Computed values

| Crystal | Space group | System | Method | Remark | Mean in-plane true stress (at 14% biaxial strain) [GPa] | Mean in-plane true stress (at 16% biaxial strain) [GPa] | Mean in-plane true stress (at 18% biaxial strain) [GPa] | Mean in-plane true stress (at 20% biaxial strain) [GPa] | Mean in-plane true stress (at 22% biaxial strain) [GPa] | Mean in-plane true stress (at 24% biaxial strain) [GPa] |
|---|---|---|---|---|---|---|---|---|---|---|
| Al3Nb | I4/mmm | D0₂₂ lattice under equibiaxial tension in (110), out-of-plane stress relaxed | r²SCAN | past the first instability in r2SCAN | 24.2 | 24.9 | 25.1 | 24.9 | 24.6 | 24.0 |